Computed values

Hf2Nb2In [I4/mmm], Ag substituting for In, 1 in 5; DFT-PBEsol; substitution energy E_sub: 0.41 eV
Cu3Au-type CrPt₃, Ca incorporated on the Cr sublattice, 1 out of 8; DFT-PBEsol; DOS within ~0.4 eV of EF: 1.080 states/eV per atom; spin polarisation of the electronic states near the Fermi level: 56.96 %; maximum spin magnetic moment on a single atom: 2.714 Bohr magnetons
rutile-type PdF2 [P42/mnm], (001) surface, 8.7 Å film; WC; DOS within ~0.2 eV of EF: 0.806 states/eV per atom
trigonal YCuSe₂ [P3m1], (112̄0) facet, 6.1 Å thick layer; N12-SX; VBM depth below vacuum: 5.00 eV
monoclinic VMoSb₄ [Cm], Bi incorporated on the Sb sublattice (next to 2 Mo, 3 Sb and 1 V), 1 out of 24; DFT-HSE06; DOS within ~0.4 eV of EF: 0.317 states/eV per atom
LiSeAsS [Cm], (010) surface, 7.9 Å film; DFT-r2SCAN; EA: 4.41 eV
rhombohedral Ti₅Pt₅Ge₃Si₂ [R3m]; MACE-MPA-0+D3(BJ) (machine-learned potential); compression modulus: 184 GPa
monoclinic HfZrGe₂O₈ [Pm], neutral O vacancy (site 1 of 8), 24-atom host supercell; DFT-r2SCAN; mean outward NN displacement Δr around the defect: -0.023 angstrom; maximum host-atom displacement: 0.548 angstrom